Computed values

- bare TiSi2(001) in the C54 phase, reaction MoO2Cl2 → MoO2Cl* + Cl* at a full inhibitor layer of ethanol (bound by EtOH → C2H5O* + H*; 5.1 per nm²), 1.57 nm² supercell, gas pressure 10 Pa: transition-state theory on rev-vdW-DF2//r2SCAN+rVV10 (remark: not checked against measurements; from a constrained structure, not a true saddle; the slab has a lower form; the top may be a constrained point on the way into the layer; with estimated vibrations) log10 of the surface reaction rate constant relative to the adsorbed state, k in s⁻¹, T = 400 °C 8.6
- gallium(III) antimonide [F-43m], Si substituting for Sb at the (111) coherent twin boundary, rotational twin, charge state -1: PBEsol on r2SCAN geometries (remark: not checked against measurements) dopant segregation energy at the site closest to the fault plane, taken from the side of the polar fault with the lower dopant energy, negative values meaning segregation is favored 0.039 eV, dopant segregation energy at the most favorable site near the fault, taken from the side of the polar fault with the lower dopant energy, negative values meaning segregation is favored -0.001 eV
- the gas-phase dissociative ionization e⁻ + Si(O)Me2 → SiMe2 + O⁺ + 2 e⁻: ωB97M-V//ωB97X-D3(BJ) (remark: not checked against measurements) thermodynamic threshold (T = 0 K) 20.31 eV
- amorphous-phase HfO2, θ(F) = 6.7 nm⁻², reaction Hf(CO)* + CO(g) → Hf(CO)2* at a top Hf atom (originally bonded to 5 F and 1 O), A = 1.19 nm² per surface cell: rev-vdW-DF2//r2SCAN+rVV10 (remark: not checked against measurements; a state may be metastable; one patch of a glass that a learned potential made; the surface is metastable, as it has a lower form) reaction energy of the ligand's uptake 0.12 eV
- isolated Pd atom on substrate-free 1H-MoTe2 single layer with a through-thickness Te divacancy, one Te atom missing from each face at the same lateral site, at the top of the penetration barrier: r2SCAN+rVV10 distance of the atom from the monolayer mid-plane 1.14 Å, Bader charge of Pd -0.54 e, local magnetic moment on the Pd atom from Hirshfeld partitioning 0.00 μ_B, total magnetization 0 μ_B, shortest Pd-Mo distance 2.50 Å, energy penalty for distorting the sheet 2.19 eV
- gas-phase reaction AuMe3(C2Me2) → AuMe3 + butyne, C2Me2: 2-butyne, butyne: 2-butyne: ωB97M-V//PBE0-D3(BJ) (remark: this method missed its lab check) enthalpy of bond dissociation at 298 K 87.9 kJ mol⁻¹, Gibbs free energy of reaction at 298 K and 1 bar 37 kJ mol⁻¹, Gibbs free energy of reaction at 500 K and 1 bar 3 kJ mol⁻¹, Gibbs free energy of reaction at 700 K and 1 bar -29 kJ mol⁻¹
- MoOCl4* + H* → MoOCl3* + HCl* on the Si-terminated (10-11) surface of hexagonal MoSi2: optB88-vdW//rev-vdW-DF2 (remark: this method puts whole depositions too far uphill) reaction energy with each species adsorbed separately 0.64 eV
- gaseous Ti(OMe), name: methoxotitanium: ωB97M-V//ωB97X-D3(BJ) Ti-centred 4s character of the orbital holding the additional electron in the structurally relaxed anion 78 %, weight of the relaxed anion's excess-electron orbital outside the span of the occupied free-atom shells 17 %, excess-electron orbital RMS radius (optimised anion) 2.7 Å
- aluminium nitride, antimony incorporated on the aluminum sublattice (Sb_{Al}), defect charge -2, conc. 1E20 cm-3, w/o free-carrier scattering, directional avg.: HSE06 (partly with r2SCAN force constants) + T-matrix and Boltzmann transport (remark: the same calculation in r2SCAN missed its lab check on dopants that give free carriers; the defect's scattering is probably a little low; from a small supercell, whose images affect the defect strongly) 300 K lattice thermal conductivity with phonon MFPs boundary-limited to 20 nm 23.5 W/m-K, 300 K lattice thermal conductivity with phonon MFPs boundary-limited to 100 nm 40.4 W/m-K, 300 K lattice thermal conductivity with phonon MFPs boundary-limited to 1000 nm 54.0 W/m-K
- AlSb [F-43m], interstitial F: r2SCAN+rVV10 minimum F–Al interatomic distance in charge state +1 1.73 Å
- gaseous HfCl2(OiPr), name: dichloro(isopropoxo)hafnium: binary-encounter-Bethe (BEB) theory on Hartree-Fock orbitals with an ωB97M-V threshold (remark: not checked against measurements; Hartree-Fock's electronic state may differ from DFT's) electron-impact TICS at 50 eV 17.9 Å², electron-impact TICS at 70 eV 19.1 Å², electron-impact TICS at 100 eV 18.6 Å², electron-impact TICS at 200 eV 14.8 Å², electron-impact TICS at 500 eV 8.72 Å², electron-impact TICS at 1000 eV 5.29 Å²
- gas-phase reaction Ga(NH2) → Ga + NH2: a collision-limit estimate on ωB97M-V//PBE0-D3(BJ) (remark: not checked against measurements) maximum possible log10 k∞ at 200 °C, k∞ in s⁻¹ -23.7, maximum possible log10 k∞ at 300 °C, k∞ in s⁻¹ -16.8, maximum possible log10 k∞ at 400 °C, k∞ in s⁻¹ -12.0
- loss of the CH3C(CH2)(CH3)N ligand from Mo(CH3C(CH2)(CH3)N)* to the Mo(110) surface, leaving Mo*: optB88-vdW//rev-vdW-DF2 (remark: this method puts whole depositions too far uphill) reaction energy with each species adsorbed separately -0.21 eV
- Cl-terminated Si(100)-(2×1) (one Cl per dimer atom), one impact of a neutral 35 eV Ar atom, incident along the normal, aimed at a point 0.1 Å from the highest atom, which is Cl, on a line that passes 0.10 Å from Cl 1.9 Å above the top and 0.67 Å from Si at the top, slab at 0 K: r2SCAN molecular dynamics (remark: not checked against measurements; one trajectory, not a mean) KE of reflected Ar 0.48 eV, scattered Ar energy normalized to its incident energy 1.4 %, θ_out of reflected Ar w.r.t. the surface normal 38 degrees, angle between the incident and final velocities of the scattered Ar 142 degrees
- the gas-phase dissociative ionization e⁻ + ScF3 → ScF2 + F⁺ + 2 e⁻: PBE0-D3(BJ)//ωB97X-D3(BJ) (remark: not checked against measurements) thermodynamic threshold (T = 0 K) 24.07 eV
- dhcp lanthanum metal [P63/mmc], cell and coordinates from the r²SCAN meta-GGA: r2SCAN+SOC + Boltzmann transport with a constant mean free path (remark: the same calculation in r2SCAN missed its lab check; the structure isn't fully relaxed; the lattice has imaginary phonons at 295 K in one or more functionals) ordinary low-field Hall coefficient R_H for B ∥ a at 295 K (negative for electrons) -2.65 ×10⁻¹⁰ m³/C, low-field ordinary Hall coeff. (295 K, B ∥ c, n-type negative) -3.66 ×10⁻¹⁰ m³/C, low-field ordinary Hall constant at 295 K, averaged over field directions (positive if hole-like) -2.99 ×10⁻¹⁰ m³/C
- titanium trialuminide [I4/mmm]: PBEsol on r2SCAN geometries ΔH_f -0.40 eV atom⁻¹; vs expt.: TiAl3 (γ, I4/mmm): formation enthalpy = -0.3687 eV/atom
- Al-doped rutile TiO2 with 2 Al replacing Ti and 1 O vacancy per 8 formula units, (101) epilayer commensurately strained on SnO2, most stable atomic arrangement identified, sp. gr. P1, crystallographic axes of ideal rutile: r2SCAN+rVV10 (remark: not checked against measurements; the cell is polar, so this may be a frozen ferroelectric's response; undoped rutile TiO2 comes out much too soft; includes local shifts around the defects) ionic polarization calculated from formal charges 21.6 μC cm⁻²
- CCHCHC(C)O(ads) → CCHCHCC(ads) + O(ads) on the Rh(211) surface: harmonic transition-state theory on rev-vdW-DF2 (remark: this method missed its lab check on barriers) log10 k_fwd (s⁻¹) at 200 °C -1.5, log10 k_fwd (s⁻¹) at 300 °C 1.1, log10 k_fwd (s⁻¹) at 400 °C 3.0, log10 of the site-normalized backward rate constant in s⁻¹ at unit coverages, 300 °C 1.4
- amorphous Si2N2O, reaction Si-N + HF → Si-F + H-N of one molecule with one Si-N bond, at one 1.75 Å bond picked as typical, with the attacked Si bonded to 4 N, and the leaving N to 3 Si at angles of 109° and 121° to the bond: transition-state theory on r2SCAN+rVV10 (remark: not checked against measurements; a learned potential made the glass; the attacked bond doesn't fully break; no tunnelling or back reaction) decadic logarithm of the kinetic prefactor in s⁻¹ with the zero-point vibrational term at 900 °C 12.8
- bare Pt(111), full inhibitor layer of 3-hexyne (bound by hexyne → C6H9* + ½ H2), 1.67 nm² cell, 3.0 molecules per nm²: optB88-vdW//r2SCAN+rVV10 (remark: r2SCAN+rVV10 missed its lab check on layers' densities and losses) mean ΔE_r per molecule -1.84 eV, adsorption reaction energy of the weakest-bound molecule in the layer (negative = exothermic) -0.83 eV
- amorphous SiO2 with 4.1×10¹⁴ OH/cm², bis(ethylcyclopentadienyl)ruthenium adsorbed on a full inhibitor layer of acetic acid (bound by AcOH + OH* → C2H3O2* + H2O; 3.4 per nm²), less one molecule per cell,, slab cell with a surface area of 1.45 nm²: transition-state theory on ωB97M-V//r2SCAN+rVV10 (remark: not checked against measurements; one patch of a glass that a learned potential made; the slab has a lower form; with estimated vibrations) Arrhenius activation energy of molecular desorption at 250 °C 0.74 eV, decadic logarithm of the molecular desorption rate constant in s⁻¹ at 150 °C 9.4, decadic logarithm of the molecular desorption rate constant in s⁻¹ at 250 °C 11.1, decadic logarithm of the molecular desorption rate constant in s⁻¹ at 350 °C 12.2
- gas-phase dissociation SiMe(OMe)2⁻ → SiMe(OMe) + OCH3⁻: ωB97M-V//ωB97X-D3(BJ) (remark: not checked against measurements) ΔE of dissociation at 0 K 2.91 eV
- pristine α-Al2O3(0001), F atom (bonded to Al of the surface; 2.3 Å above the adsorbate-free surface's top heavy atom) of reacted WF6 (split into F4W (on Al and O) and 2 × F (on Al)), coverage 0.73 × 10¹⁴ cm⁻²: r2SCAN+rVV10 (remark: other products may be lower) adsorbate–surface F–Al bond length 1.65 Å
- NiAl(110)/O-terminated α-quartz SiO2(0001) coincidence interface with Cu substituted on Al sites, A = 1.74 nm² per solute, coincidence lattice of 15:8 surface meshes, azimuthal rotation 30°, SiO2 strained by 2.9% and 0.8%: DFT (PBEsol) (remark: not checked against measurements; an idealized interface, with no sites tried inside the SiO2; the partner has distorted) segregation energy at the most stable site, relative to a substitutional site in bulk NiAl (negative = favorable segregation) -0.11 eV
- amorphous In-Ga mixed oxide with a molar In-to-Ga ratio of 2:1, O atom (bonded to 4 In; 3.00 Å from the defect) at interstitial H (charge +1; as a hydroxyl; nearest metals In at 2.4 Å, In at 2.6 Å, In at 2.7 Å, In at 2.7 Å and Ga at 2.9 Å): HSE06 on r2SCAN geometries (remark: such values missed their lab check; a learned potential made the glass) oxygen-17 quadrupolar coupling C_Q 3.05 MHz
- polar orthorhombic (Pca21) ZrO2 with Ca on 3.12% of the cation sites and Mo on 3.12% of the cation sites, stress-free, one quasi-random Zr30CaMoO64 cell: DFT (PBEsol) average low-frequency dielectric constant at constant strain 27.9, ε_11^S (static, a = long axis) 23.7, ε_22(0), electronic plus ionic, at fixed strain 30.2, clamped static relative permittivity along the polar axis c 29.9
- reaction W(CO)3(N2)(g) + e⁻ → W(CO)3⁻(g) + N2⁺(g) + e⁻: ωB97M-V//ωB97X-D3(BJ) (remark: not checked against measurements) thermodynamic threshold (T = 0 K) 15.23 eV
- the aqueous oxidation of the Si-Si bond of SiH(SiH3)2-SiH3 (a cluster model of silicon) by peracetic acid, 3 further explicit waters, etchant at 1 mol/L, one-step oxidation: DLPNO-CCSD(T)/CBS//B3LYP-D4 plus ωB97M-V/SMD solvation (remark: this method missed its lab check) G(reactant complex) − G(separated reactants) at 25 °C 24.2 kJ mol⁻¹, Gibbs energy of the transition state relative to the separated reactants (2 Si-O bonds form, Si-Si breaks, O-O breaks and 2 H transfers, 25 °C) 110.8 kJ/mol, ΔG_PC relative to isolated reactants (T = 25 °C) -457.4 kJ mol⁻¹
- the gas-phase reaction Si(CH3)3(NHSi(CH3)3) + Si(OH)(CH3)(OSiH3)2 → Si(CH3)(OSiH3)2(OSi(CH3)3) + Si(CH3)3(NH2), second reactant: a molecular model of a silanol beside a methyl; surface modeled: a low-k organosilicate: ωB97X-D3(BJ) r(Si–O) for the bond formed in the first product 1.66 Å, Mayer bond index for the Si-O bond formed in the first product 1.05, partial charge on the reaction-site silicon of the first product (Hirshfeld) 0.46 e, interatomic distance R(H-N) of the newly created bond in the second product 1.01 Å, Mayer bond order of the new H-N bond in the second product 0.95
- hydrogenated amorphous silicon carbonitride (SiCN:H) with 39% H (modelled as Si36N22C28H54), reaction Si-N + NH3 → Si-NH2 + H-N of one molecule with one Si-N bond, at one 1.72 Å bond picked as typical, with the attacked Si bonded to 2 N and 2 C, and the leaving N to 3 Si at angles of 113° and 121° to the bond, before the molecule comes: r2SCAN+rVV10 (remark: the glass is a bond-switching model) net charge on the attacked Si by Bader partitioning 2.95 e, net Bader charge on the departing N -2.33 e
- unsaturated As bond with As, Ga and In back-bonds, one each, near the interface of Al2O3 on As-terminated In0.5Ga0.5As(001), 1.4 Å into the In0.5Ga0.5As from interface 2, the lower As-terminated (001) face of In0.5Ga0.5As against Al2O3, total charge 0, reaction: among the atoms of As• + HF, a step that breaks As-H and forms As-H: HSE06 + transition-state theory with a kT/h prefactor (remark: one path at one site in one model; a more direct path may be much lower; the dangling bond's spin starts on another atom; more than one step, with one saddle converged; the products have a lower arrangement; not checked against measurements) log10 of the backward rate constant in s⁻¹, including ZPE correction, at 125 °C -13.2, log10 of the backward rate constant in s⁻¹, including ZPE correction, at 400 °C -2.3